Calculated properties

- fluorine-terminated silicon (110) with one Si-F bond per top-layer atom, etch step (*Si)(*SiF)2SiF + HF(g) → (*Si)(*SiF)SiF2 + *SiHF (HF breaking the Si-Si chain bond), 1.25 nm² slab model: r²SCAN+rVV10 Si-F distance at the transition state (a bond that the reaction forms) 1.87 Å, Si-H distance at the transition state (a bond that the reaction forms) 1.77 Å, scissile F–H bond length in the transition structure 1.23 Å, TS bond distance of the Si–Si bond cleaved in the reaction 2.68 Å, lower bound for the imaginary wavenumber at the transition state 1052 cm⁻¹
- Si0.5Ge0.5(100) 2×1 with a single F bonded to each dimer atom, etch step (*Ge)2(*GeF)SiF + HF(g) → (*Ge)2SiF2 + *GeHF (HF breaking the Si-Ge dimer bond), four-coordinate silicon site, initial bond distances 1.59 Å to fluorine and 2.38, 2.39 and 2.46 Å to germanium, 1.22 nm² cell: r²SCAN+rVV10 (remark: one random arrangement of the alloy) interatomic Si-F distance in the activated complex (bond made by the reaction) 1.92 Å, interatomic Ge-H distance in the activated complex (bond made by the reaction) 2.17 Å, r(F-H) at the TS, bond broken 0.99 Å, r(Si-Ge) at the TS, bond broken 3.03 Å, lower bound on the imaginary-mode wavenumber of the transition state 301 cm⁻¹
- α-cristobalite SiO2(101) with 4.9 ≡Si-OH per nm² (one OH per surface Si bearing it), etch step (*CH2)2(*O)SiF + HF(g) + HF(g) → (*CH2)(*O)SiF2 + *CH3 + HF(g) (HF breaking the Si-C back bond, with a second HF as the proton's relay; CH2 in place of two of the site's O neighbours), A = 1.63 nm² per surface cell: r²SCAN+rVV10 interatomic Si-F distance in the activated complex (bond made by the reaction) 1.91 Å, interatomic F-H distance in the activated complex (bond made by the reaction) 1.06 Å, interatomic C-H distance in the activated complex (bond made by the reaction) 1.26 Å, r‡(F-H), shorter of two cleaved bonds 1.25 Å, F-H distance at the transition state, a bond that the reaction breaks, longer of two 1.34 Å, r(Si-C) at the TS, bond broken 1.98 Å
- amorphous Si2N2O with 1.7 NH2, 3.4 OH and 3.4 NH per nm², etch step (*NH)2(*O)Si(OH) + HF(g) + NH3(g) → (*NH)(*O)SiF(OH) + *NH2 + NH3(g) (HF breaking the Si-N back bond, with NH3 as the proton's relay), at the Si that starts bonded to O at 1.62, O at 1.66, N at 1.70 and N at 1.73 Å, whose 1.73 Å bond breaks, 1.18 nm² cell: r²SCAN+rVV10 (remark: one patch of a glass that a learned potential made; one site of one small amorphous model; the surface is metastable, as it has a lower form) Si-F distance at the transition state (a bond that the reaction forms) 1.94 Å, N-H distance at the transition state (a bond that the reaction forms, shorter of two) 1.05 Å, N-H distance at the transition state (a bond that the reaction forms, longer of two) 2.14 Å, scissile F–H bond length in the transition structure 1.58 Å, scissile N–H bond length in the transition structure 1.03 Å, scissile Si–N bond length in the transition structure 1.77 Å
- β-Si3N4(0001) surface with 6.0 F atoms and 6.0 NH groups per nm², etch step (*N)2(*NH)SiF + CHF3(g) → (*N)2SiF2···*NH(CHF2) (CHF3 adding across the Si-N back bond (to *NH)), 1.50 nm² slab model: r²SCAN+rVV10 Si-F distance at the transition state (a bond that the reaction forms) 1.70 Å, N-C distance at the transition state (a bond that the reaction forms) 2.21 Å, scissile F–C bond length in the transition structure 2.51 Å